| compound | symmetry | system | theory | result | lab value |
|---|---|---|---|---|---|
| 1T-SnSSe | - | bromine incorporated on the sulfur sublattice (Br_S), 1/9 substitution | PBE+D3(BJ) | unit-cell parameter a 3.769 Å; c-axis lattice parameter 5.961 Å; average distance from the impurity site to the 3 nearest atoms 2.893 Å; per-atom volume change ΔV/V0 2.235 % | - |
| AuSn4 | - | slab model of the (001) surface, roughly 10 angstroms thick | DFT (PBE) | unit-cell parameter a 6.665 Å; cell parameter along the b axis 11.98 Å; mean nearest-neighbour (NN) spacing 2.829 Å; thickness between the outermost atoms 8.875 Å | - |
| InAlPSb | R3m | - | DFT (PBE) | unit-cell parameter a 4.312 Å; c-axis lattice parameter 21.00 Å | - |
| ordered ZnS0.875Se0.125 | P3m1 | - | DFT (PBEsol) | unit-cell parameter a 3.812 Å; c-axis lattice parameter 24.94 Å | - |
| In | I-43m | - | DFT (PBE) | unit-cell parameter a 11.74 Å | - |
| TiSiC2 | P3m1 | nitrogen incorporated on the carbon sublattice (N_C) (site 6 of 6), 1/18 substitution | DFT (PBEsol) | unit-cell parameter a 3.172 Å; c-axis lattice parameter 15.86 Å; average distance from the impurity site to the 4 nearest atoms 1.948 Å; per-atom volume change ΔV/V0 -0.501 % | - |
| TaSiC2 | P6_3mc | - | DFT (PBE) | unit-cell parameter a 3.227 Å; c-axis lattice parameter 11.06 Å | - |
| ordered In0.75Ga0.25Sb0.25As0.75 | Pmm2 | tellurium incorporated on the arsenic sublattice (Te_As) (site 2 of 3), 8.33% Te-doped, +1% (001) epitaxial strain ({001} in tetragonal indexing) | DFT (PBEsol) | unit-cell parameter a 4.340 Å; cell parameter along the b axis 4.367 Å; c-axis lattice parameter 12.20 Å; average distance from the impurity site to the 4 nearest atoms 2.828 Å; per-atom volume change ΔV/V0 1.405 % | - |
| ordered In0.25Ga0.75N | Pc | - | DFT (PBE) | unit-cell parameter a 6.323 Å; cell parameter along the b axis 5.734 Å; c-axis lattice parameter 6.298 Å; lattice angle β of the conventional cell 116.7 degrees | - |
| InGa2P3 | Cm | zinc incorporated on the gallium sublattice (Zn_Ga) (site 1 of 4), 8.33% Zn substitution | DFT (PBEsol) | unit-cell parameter a 14.61 Å; cell parameter along the b axis 3.914 Å; c-axis lattice parameter 9.447 Å; average distance from the impurity site to the 4 nearest atoms 2.357 Å; per-atom volume change ΔV/V0 -0.370 % | - |
| yttrium platinum antimonide | F-43m | zirconium incorporated on the yttrium sublattice (Zr_Y), 1/8 substitution | DFT (PBE) | unit-cell parameter a 6.603 Å; average distance from the impurity site to the 4 nearest atoms 2.724 Å; per-atom volume change ΔV/V0 -0.667 % | - |
| ordered Ge1.5Si1.5N4 | Pm | - | DFT (PBE) | unit-cell parameter a 7.872 Å; cell parameter along the b axis 3.017 Å; c-axis lattice parameter 7.900 Å | - |
| Ge7Si5 | C2 | gallium incorporated on the silicon sublattice (Ga_Si) (next to 2 Ge and 2 Si), 6.67% Ga substitution | DFT (r2SCAN) | unit-cell parameter a 12.47 Å; cell parameter along the b axis 5.564 Å; c-axis lattice parameter 7.894 Å; average distance from the impurity site to the 4 nearest atoms 2.409 Å; per-atom volume change ΔV/V0 0.392 % | - |
| Si3C | P-4m2 | - | DFT (PBEsol) | unit-cell parameter a 3.414 Å; c-axis lattice parameter 5.013 Å; ρ_calc 2.736 g/cm^3; mean nearest-neighbour (NN) spacing 2.053 Å; mean interatomic distance between silicon and its 2 nearest neighbouring atoms 2.078 Å | - |
| ScCu2InO4 | P-3m1 | magnesium incorporated on the copper sublattice (Mg_Cu), 12.5% Mg substitution | DFT (PBE) | unit-cell parameter a 3.296 Å; c-axis lattice parameter 11.67 Å; average distance from the impurity site to the 2 nearest atoms 1.893 Å; per-atom volume change ΔV/V0 1.447 % | - |
| TaW3S8 | Pmm2 | - | PBE+D3(BJ) | unit-cell parameter a 3.192 Å; cell parameter along the b axis 12.01 Å; c-axis lattice parameter 5.534 Å | - |
| InGa2As3 | P3m1 | - | DFT (r2SCAN) | unit-cell parameter a 4.096 Å; c-axis lattice parameter 20.34 Å | - |
| Tl2WCl6 | Fm-3m | - | DFT (PBE) | unit-cell parameter a 10.07 Å; ρ_calc 5.234 g/cm^3; mean nearest-neighbour (NN) spacing 2.640 Å; shortest interatomic distance 2.376 Å | a = 9.87 Å (K2PtCl6 type) |
| HfSiC2 | P6_3mc | arsenic incorporated on the carbon sublattice (As_C) (next to 1 Hf and 3 Si), +0.8% biaxial strain in the (0001) plane (indexed on the ordered cell), 25% As doping | DFT (PBEsol) | unit-cell parameter a 3.369 Å; c-axis lattice parameter 11.93 Å; average distance from the impurity site to the 4 nearest atoms 2.402 Å; per-atom volume change ΔV/V0 12.03 % | - |
| SrScB4C4 | P4/m | niobium incorporated on the scandium sublattice (Nb_Sc), 1/4 substitution | DFT (PBEsol) | unit-cell parameter a 5.339 Å; c-axis lattice parameter 3.525 Å; average distance from the impurity site to the 16 nearest atoms 2.644 Å; per-atom volume change ΔV/V0 -1.255 % | - |
| rock salt lead selenide | Fm-3m | antimony incorporated on the selenium sublattice (Sb_Se), 1/16 substitution | DFT (PBE) | unit-cell parameter a 6.228 Å; average distance from the impurity site to the 6 nearest atoms 3.154 Å; per-atom volume change ΔV/V0 0.496 % | - |
| HfZr2Se6 | R-3 | - | PBE+D3(BJ) | unit-cell parameter a 6.459 Å; c-axis lattice parameter 18.16 Å; ρ_calc 6.339 g/cm^3; mean nearest-neighbour (NN) spacing 2.670 Å; mean spacing of neighbouring layers 6.053 Å | - |
| CaCuP | P63/mmc | S substituting for P, 1 in 8 | DFT (r2SCAN) | unit-cell parameter a 3.991 Å; c-axis lattice parameter 8.012 Å; average distance from the impurity site to the 3 nearest atoms 2.384 Å; per-atom volume change ΔV/V0 0.268 % | - |
| beta-germanium telluride | - | - | DFT (PBEsol) | unit-cell parameter a 5.905 Å; ρ_calc 6.460 g/cm^3; mean nearest-neighbour (NN) spacing 2.952 Å; shortest interatomic distance 2.952 Å | a = 6.02 Å (cubic), density 6.19 g/cm³ (β, cubic) |